Simulation summary

m-hafnia, (N_O–In_Hf) defect complex, energetically preferred configuration in each charge state
functional: HSE06
remark: the supercell may bias an open shell's anisotropy; not checked against measurements
sensitivity of the defect formation energy to biaxial tensile strain in the (001) plane, charge state +1, electron chemical potential at the VBM: -87 meV/%
dE_f/dε (uniaxial stress ∥ [100], tensile ε > 0, q = +1, EF = E_VBM): -34 meV/%

alpha-aluminum oxide, (Si_Al–C_Al) defect complex, energetically preferred configuration in each charge state
functional: DD-r2SCAN
remark: the supercell may bias an open shell's anisotropy; not checked against measurements
sensitivity of the defect formation energy to biaxial tensile strain in the (001) plane, charge state +1, electron chemical potential at the VBM: 371 meV/%
dE_f/dε (uniaxial stress ∥ [100], tensile ε > 0, q = +1, EF = E_VBM): 131 meV/%

alpha-quartz silica, (Fᵢ–Sn_Si) defect complex, energetically preferred configuration in each charge state
functional: HSE06
remark: the supercell may bias an open shell's anisotropy; not checked against measurements
dE_f/dε for biaxial strain in the (001) plane, tension positive, q = 0: -159 meV/%
strain sensitivity of the defect formation energy under [100] uniaxial tensile stress, signed minimum over orientations (q = 0): -108 meV/%
maximum ∂E_form/∂ε over orientations, uniaxial tension along [100] with lateral relaxation, charge state 0: -48 meV/%